Calculated properties

We ran mBJ on corundum-type Mg₄Ta₂O₉ (at the r2SCAN geometry) and found that its theoretical min. direct gap is 5.91 eV. When elpasolite Cs₂NaBiCl₆ (geometry: r2SCAN-rVV10) is calculated with QSGW, the theoretical min. direct gap is 7.16 eV.